According to r2SCAN meta-GGA, a germanium dangling bond back-bonded to three oxygen atoms near the interface of GeO$_2$ with Ge(001) (3.6 Å into the a-GeO$_2$ from interface 2) (remark: one site in one model; shallow levels aren't counted) has a charge state of lowest formation energy over the whole Ge band gap of 0.00 e.